First-principles data

- Pd4Pt2Bi (C2/m): DFT-r2SCAN shear modulus 32.4 GPa, Young's modulus 91.7 GPa, Poisson ratio 0.41, density 15 g/cm³, hydrostatic bulk modulus 175 GPa, universal anisotropy index 2.1
- LaRu4P4 (P4/mmm): DFT-r2SCAN shear modulus 48.8 GPa, Young's modulus 131 GPa, Poisson ratio 0.34, density 6.87 g/cm³, hydrostatic bulk modulus 130 GPa, universal anisotropy index 3.6